When HgCdP4 (mercury cadmium phosphide) [#7] is calculated with r2SCAN meta-GGA, the net spin moment is 0.0 μB per atom. We ran Boltzmann transport at a constant relaxation time (r²SCAN's bands fitted to HSE06's, with spin-orbit coupling) on AgBiTeSe [#160] (temperature: 300, bands: hse06, doping: 20) and found that its CRTA Seebeck coefficient α at a p-type carrier density of 10²⁰ cm⁻³ and 300 K is 153 uV/K, its hole conductivity effective mass m*_c (p = 10²⁰ cm⁻³, T = 300 K) is 0.21 m0, its N_v*K* for holes (p = 10²⁰ cm⁻³, T = 300 K) is 16.0, its peak thermoelectric power factor (PF) for holes at 300 K with a constant relaxation time of 10 fs is 32.3 μW/(cm K²), its maximum p-type power factor along the best axis at 300 K (τ = 10 fs) is 33.3 μW/(cm K²) and its thermoelectric power factor (PF) anisotropy ratio, best/worst axis, with hole doping optimised for the best axis (T = 300 K) is 1.1. We ran r2SCAN meta-GGA on MgHf5N6 (magnesium hafnium nitride) [#12] and found that its ħω_p (r²SCAN) is 6.06 eV, its r2SCAN square-wire resistivity ρ (w = 8 nm, T = 300 K) is 34.0 μΩ·cm, its r2SCAN electron-phonon resistivity at 77 K in the Ziman approximation is 2.71 μΩ·cm, its Drude relaxation time at 300 K (r2SCAN) is 6.0 fs, its temperature coefficient of resistivity (TCR) due to electron-phonon scattering at 300 K is 0.423 % per K and its ratio of the largest to the smallest principal resistivity calculated with r2SCAN is 1.63. When Li2Se2 (lithium selenide) [#194] is calculated with r²SCAN+D4, the net spin moment is 0.0 μB per atom. When Ba2ZnN2 [I4/mmm] (temperature: 600, bands: hse06, carriers: holes, doping: 19) is calculated with phonons at Γ and the response to a field (r²SCAN), the ε_s (AMSET input) is 28.6 and the effective polar optical phonon energy ħω_po is 36 meV. When Sc2TaB6 (scandium tantalum boride) [#191] is calculated with r2SCAN meta-GGA, the cell volume per atom is 10 Å^3/atom. We ran HSE06 hybrid DFT on Lu3ScSi4O14 [#3] and found that its calculated band gap including spin-orbit coupling is 6.56 eV, its ρ_calc is 5.55 g/cm^3 and its energy above the convex hull of competing phases is 2 meV/atom. We ran r²SCAN+U on Ni2Ge3O8 [#12] and found that its frequency of the lowest Γ-point optical mode is 164 cm⁻¹. When TiNb4MoSn2 [P-4m2] is calculated with r²SCAN with the coupling to phonons, the electronic specific heat coefficient γ calculated with r2SCAN is 81.37 mJ/(mol K²). We ran r2SCAN meta-GGA on HfCoAl2 intermetallic [#63] and found that its cell volume per atom is 15 Å^3/atom. We ran HSE06 hybrid DFT on LiLuMo2O8 [I-4] and found that its net spin moment is 0.0 μB per atom. We ran a learned potential, harmonic, on a structure that the potential relaxed and DFT didn't on RbGdTi2O6 (rubidium gadolinium titanium oxide) [#36] and found that its lowest Γ-point optical phonon frequency from a machine-learned potential (negative if imaginary) is -22 cm⁻¹, its ω_max(Γ) (MLIP, no LO-TO splitting) is 841 cm⁻¹, its lowest phonon frequency at cell-doubling wavevectors from a machine-learning potential (negative if imaginary) is 41 cm⁻¹, its most negative phonon frequency (MLIP, 0 if no imaginary modes) is -22 cm⁻¹ and its MLIP maximum phonon frequency is 842 cm⁻¹. We ran optB86b-vdW on Hf2MoTe2 (hafnium molybdenum telluride) [#139] and found that its calculated energy gap is 0.0 eV. We ran r²SCAN+U on MoBO3 [#167] (temperature: 300) (remark: without scattering by spins) and found that its lattice thermal conductivity along the most conductive direction at 300 K (BTE, r2SCAN+U) is 39.14 W/m-K, its r2SCAN+U BTE mean phonon thermal conductivity at 300 K neglecting phonon-isotope scattering is 40.62 W/m-K, its κ_L along a at 300 K (BTE, r2SCAN+U) is 39.14 W/m-K, its r2SCAN+U phonon thermal conductivity in the b direction at 300 K from the Boltzmann transport equation is 39.14 W/m-K and its κ_L along c at 300 K (r2SCAN+U, phonon BTE) is 34.44 W/m-K. We ran r2SCAN meta-GGA on SrGe2O5 [#15] and found that its net spin moment is 0.0 μB per atom. We ran r²SCANh on CdZnSi2P4 [#82] and found that its electronic contribution to the dielectric constant is 9.04, its frequency of the lowest Γ-point optical mode is 87 cm⁻¹ and its highest zone-centre phonon wavenumber with the longitudinal-optical (LO) correction is 518 cm⁻¹. When Sc2TeSe2 [#71] is calculated with Boltzmann equation in r²SCAN+rVV10, the coherence fraction κ_C/(κ_P + κ_C) at 300 K from r2SCAN BTE calculations is 2.24 %, the max-to-min anisotropy ratio of the phonon thermal conductivity at 300 K from r²SCAN BTE calculations is 1.73, the 300 K lattice thermal conductivity (LTC) in the lowest-κ direction from r2SCAN Boltzmann transport calculations is 4.40 W/m-K, the average frequency-normalised phonon linewidth at 300 K (Boltzmann transport, r2SCAN) is 1.84 % and the directionally averaged lattice thermal conductivity κ_L at 300 K from the r2SCAN phonon BTE is 6.47 W/m-K. We ran r2SCAN meta-GGA on NaSbSe2 [#15] and found that its calculated energy gap is 0.8 eV. As measured, NaSbSe2 (Fm-3m) has a band gap of 1.3 eV (298 K, approximate). When MnCoGe (manganese cobalt germanide) [#62] is calculated with DFT (PBEsol), the shear elastic modulus is 70 GPa and the elastic modulus is 184 GPa. When NiSi4P3 [#160] is calculated with r2SCAN meta-GGA, the net spin moment is 0.0 μB per atom. When WO3 (tungsten oxide) [#173] is calculated with r2SCAN meta-GGA, the net spin moment is 0.0 μB per atom. When RbCdCl3 (rubidium cadmium chloride) [#62] is calculated with HSE06 hybrid DFT, the calculated energy gap is 5.1 eV. When CaLaO2 (calcium lanthanum oxide) [#166] is calculated with r2SCAN meta-GGA, the cell volume per atom is 15 Å^3/atom. We ran r2SCAN meta-GGA on AgGeSbSe3 [#9] and found that its energy above the convex hull of competing phases is 30 meV/atom. When V2BrClF4 [#10] is calculated with r²SCAN+U+rVV10, the shear elastic modulus is 18 GPa and the elastic modulus is 46 GPa. We ran r2SCAN meta-GGA on Th2SnGeTe2 [#25] and found that its cell volume per atom is 29 Å^3/atom. When NbReTe4 (niobium rhenium telluride) [#51] is calculated with r²SCAN+rVV10, the net spin moment is 0.0 μB per atom. When AgInSi2Sb4 [#121] (temperature: 300) is calculated with Boltzmann equation in PET-MAD, on a structure that the potential relaxed and DFT didn't, the isotropic average of the lattice thermal conductivity κ_l at 300 K from MLP-based BTE calculations is 3.45 W/m-K, the κ_ph at 300 K along the most thermally conductive direction, from the BTE using a machine learning potential (MLP) is 3.77 W/m-K, the phonon thermal conductivity κ_ph in the direction where it is lowest, from the Boltzmann equation with an ML potential at 300 K is 2.83 W/m-K, the κ_ph anisotropy ratio (max/min, 300 K, MLFF + BTE) is 1.33, the direction-averaged LTC in the isotopically pure limit at 300 K (MLP-based phonon BTE) is 3.50 W/m-K and the average phonon linewidth as a percentage of frequency at 300 K from a BTE calculation with a machine learning potential (MLP) is 1.41 %. When NaMoF4 (sodium molybdenum fluoride) [#14] is calculated with HSE06 hybrid DFT, the calculated energy gap is 3.9 eV. We ran r2SCAN meta-GGA on Ti4Pt4AlGe3 (titanium platinum aluminum germanide) [#215] and found that its ρ_calc is 9.54 g/cm^3, its energy above the convex hull of competing phases is 31 meV/atom, its cohesive energy of the solid is 5.66 eV/atom and its DOS at the Fermi level is 0.94 per eV per atom. We ran r2SCAN meta-GGA on Sr3Mg2CdZn3Sb6(01-13) surface [#156] and found that its surface energy γ is 0.4 J/m2. We ran r2SCAN meta-GGA on Ca2LaTaO6 (calcium lanthanum tantalum oxide) [#2] and found that its cell volume per atom is 14 Å^3/atom.